Simulation summary

Nb5MoN6 (niobium molybdenum nitride) in P-6m2, #187 by r²SCAN => volume per atom 10.7 Å³ per atom
Ge2Pd5PtSi in Pm, #6, uniaxial [100] strain of +1% by PET-OMat-S (machine-learned potential) => volume per atom 15.2 Å³ per atom